* BiSb (bismuth antimonide) (Fm3̄m): r²SCAN energy relative to the P4/mmm structure -26.03 meV/atom
* HfZrO4 (Cmmm): GGA-PBE energy relative to the P4/mmm structure -40.43 meV/atom
* Sr₂SnTiO₆ (I4/m): rigid-ion Morse (force field) (remark: doubtful) energy relative to the P4/mmm structure -8.39 meV/atom
* ordered Al₀.₅In₀.₅ (Pm3̄m): GGA-PBE (remark: doubtful) energy relative to the P4/mmm structure 31.76 meV/atom
* L11 NiCu: r²SCAN (remark: doubtful: it includes the strain energy of another functional's geometry) energy relative to the P4/mmm structure -38.11 meV/atom
* SmLa (Pm-3m): GGA-PBE (remark: doubtful: it includes the strain energy of another functional's geometry) energy relative to the P4/mmm structure 52.00 meV/atom
* rock-salt InAs (Fm-3m): SCAN (remark: doubtful: it includes the strain energy of another functional's geometry) energy relative to the P4/mmm structure -210.1 meV/atom
* Ba₂ZrTiO₆ (Fm3̄m): r²SCAN (remark: doubtful: it includes the strain energy of another functional's geometry) energy relative to the P4/mmm structure -18.91 meV/atom
* CuIn (R-3m): PBE+D3(BJ) (remark: doubtful: it includes the strain energy of another functional's geometry) energy relative to the P4/mmm structure 50.66 meV/atom
* KLaSn2O6 (P4/mmm), started as Cm: r2SCAN+rVV10 energy relative to the P4/mmm structure 0.00 meV/atom
* Ba₂SnTiO₆ (Fm3̄m): GGA-PBEsol (remark: doubtful: it includes the strain energy of another functional's geometry) energy relative to the P4/mmm structure -13.43 meV/atom
* Sr₂ZrHfO₆ (I4/m): GGA-PBEsol (remark: doubtful: it includes the strain energy of another functional's geometry) energy relative to the P4/mmm structure -41.69 meV/atom
* TiW (Pm3̄m): revPBE (remark: doubtful: it includes the strain energy of another functional's geometry) energy relative to the P4/mmm structure -38.35 meV/atom
* NaBiTe₂ (R3̄m): MACE-MPA-0 (machine-learned potential) energy relative to the P4/mmm structure -123.4 meV/atom
* Pb2HfNbO6 (P4mm): vdW-DF-cx (remark: doubtful: it includes the strain energy of another functional's geometry) energy relative to the P4/mmm structure 11.34 meV/atom
* Sr2HfMnO6 (I4/m): LDA (remark: doubtful: it includes the strain energy of another functional's geometry) energy relative to the P4/mmm structure -80.90 meV/atom
* Sr₂ZrTiO₆ (Pmm2): rigid-ion Morse (force field) energy relative to the P4/mmm structure 0.00 meV/atom
* β′-TaRu, input structure: Cmmm, No. 65: rev-vdW-DF2 (remark: doubtful: it includes the strain energy of another functional's geometry) energy relative to the P4/mmm structure 1.00 meV/atom
* Sr₂HfTiO₆ (P4mm): WC (remark: doubtful: it includes the strain energy of another functional's geometry) energy relative to the P4/mmm structure -0.57 meV/atom
* NiFe (R3̄m): r²SCAN (remark: doubtful: it includes the strain energy of another functional's geometry) energy relative to the P4/mmm structure 106.8 meV/atom
* zinc-blende InSb (F-43m): SCAN (remark: doubtful: it includes the strain energy of another functional's geometry) energy relative to the P4/mmm structure -305.0 meV/atom
* Sr₂HfSnO₆ (I4/m): GGA-PBE (remark: doubtful: it includes the strain energy of another functional's geometry) energy relative to the P4/mmm structure -35.50 meV/atom
* ordered Cd₀.₅Hg₀.₅Se (R3m): LAK (remark: doubtful: it includes the strain energy of another functional's geometry) energy relative to the P4/mmm structure -201.9 meV/atom
* Pb2SnTiO6 (Fm-3m): GGA-PBE energy relative to the P4/mmm structure -12.15 meV/atom